Simulation summary

Ni4Co5 (I4/mmm), neutral Co-site vacancy (next to 6 Co and 6 Ni), 27-atom cell, Co-rich
functional: N12
remark: doubtful: it includes the strain energy of another functional's geometry
E_form: 1.96 eV

V4Co4Si3Ge (P-43m)
functional: SevenNet-l3i5 (machine-learned potential)
formation energy: -0.40 eV per atom

Ti6Rh7Al16 (Fm-3m), Mn substituting for Ti, 1 in 6
functional: r2SCAN+rVV10+SOC
electronic DOS in a window of about ±0.4 eV centered on the Fermi energy: 0.387 states/eV per atom

ordered Cd0.8Zn0.2Te (Cm), neutral Cd-site vacancy (site 4 of 4), 30-atom cell, from the pure elements
functional: r²SCAN
remark: doubtful
E_form: 2.82 eV

CaLa2Ag6 (P6/mmm), (10-10) surface, 7.1 Å film
functional: r2SCAN+SOC
remark: doubtful
electronic DOS in a window of about ±0.2 eV centered on the Fermi energy: 0.786 states/eV per atom

Al2Nb3 (P4/mbm), (100)-oriented surface, 10.4 Å film
functional: HSE12s
work function: 4.17 eV

CeBaN2 (P63/mmc), (11-20)-oriented surface, 5.5 Å film
functional: PBEsol
E_vac − E_CBM: 1.45 eV

RuMgAs (P-62m), (10-10)-oriented surface, 11.6 Å film
functional: PBEsol
calculated band gap Eg: 0.00 eV

La2PtSe (R-3m), (11-20) surface, 12.4 Å film
functional: r²SCAN
work function: 2.74 eV

GdSbO4 (P2/c)
functional: HLE17
net magnetic moment μ: 1.17 μB per atom

Mo5Ti2 (R-3m), substitutional Pb impurity at the Mo site (site 2 of 3), 1 in 20
functional: r²SCAN
electronic DOS in a window of about ±0.4 eV centered on the Fermi energy: 0.780 states/eV per atom

orthorhombic EuF3
functional: r²SCAN
maximum spin magnetic moment on a single atom: 5.964 μ_B